Calculated properties

Task: estimate the DFT (PBEsol) result for Mg₂CdHgTe₄ (I-4, tetragonal).
Answer: ΔE_f -0.53 eV/atom

Task: estimate the PET-OMat-S (machine-learned potential) result for MnAgIn2Te4 (I-42m).
Answer: VRH shear modulus G 8.99 GPa, E_VRH 24.64 GPa, elastic modulus C11 41.02 GPa, elastic modulus C12 26.50 GPa, elastic modulus C13 27.80 GPa and elastic modulus C33 38.40 GPa

Q: What does DFT (r2SCAN) give for Ti₃Ru₅Al₄ (Pmm2, orthorhombic) (remark: doubtful: it includes the strain energy of another functional's geometry)?
A: The ΔE_f is -0.70 eV/atom.

Q: What does DFT (PBEsol) give for Ba4RhP (C2/m)?
A: The V/N is 45.3 Å³/atom.

Task: estimate the DFT (PBEsol) result for Zr₂NiGa (P4/mmm, tetragonal).
Answer: calculated band gap 0.00 eV

Q: What does SevenNet-0 (machine-learned potential) give for NbNi₇ (Fm-3m, cubic)?
A: The VRH shear modulus G is 64.53 GPa, the E_VRH is 176.0 GPa, the elastic modulus C11 is 260.1 GPa, the elastic modulus C12 is 191.7 GPa, the elastic modulus C44 is 98.56 GPa and the Hill-averaged Poisson ratio is 0.363.

Q: What does RS-DDH give for CsAgCdTe₂ (I-4m2, tetragonal)?
A: The calculated smallest direct gap is 1.819 eV and the 50th-percentile optical transition energy is 5.204 eV.

Task: estimate the hybrid DFT (HSE06) result for LaIr₂Ga₂ (I4/mmm, tetragonal).
Answer: ΔE_f -0.87 eV/atom